Calculated properties

- tetragonal Pb$_{4}$PBiO (No. 107): hybrid DFT (HSE06) (remark: without LO-TO splitting) highest-frequency Γ mode without LO–TO splitting 325 cm⁻¹
- triclinic ordered CaMg$_{2}$S$_{0.5}$Se$_{2.5}$ (No. 2): DFT (r2SCAN) ΔE$_{f}$ -1.75 eV atom⁻¹
- rhombohedral K$_{2}$PbHgCl$_{6}$ (No. 146): DFT (r2SCAN) directionally averaged hole effective mass (harmonic mean) 0.763 m0
- tetragonal LiTi$_{2}$Ir$_{3}$ (No. 123): SevenNet-l3i5 (machine-learned potential) bulk modulus 233 GPa
- Co2ZrGe2 (I4/mmm), +1.6% biaxial strain in the (110) plane: LDA (VWN) average DOS within approximately ±0.2 eV of the Fermi level 0.682 states/eV per atom
- tetragonal HfTaAl$_{2}$ (No. 123): PET-OMat-S (machine-learned potential) (remark: without LO-TO splitting) highest-frequency Γ mode without LO–TO splitting 318 cm⁻¹
- Ba3Sc4O9 (R-3): GAM calculated minimum direct band gap 3.611 eV
- HfNi5 (Cmmm), on the lattice of HfPd5: DFT (r2SCAN) average DOS within approximately ±0.2 eV of the Fermi level 1.047 states/eV per atom, spin polarization P close to the Fermi level -62.95 %, largest local magnetic moment (spin contribution) 0.629 Bohr magnetons